C40 moly disilicide by HISS -> theoretical max. energy gap near E_F 0.683 eV, theoretical HOMO-LUMO energy gap ΔE_HL 0.683 eV
PdNb2(100) surface (I4/mcm), 9.5 Å thin film by DFT-PBEsol -> surface energy σ 2.14 J/m2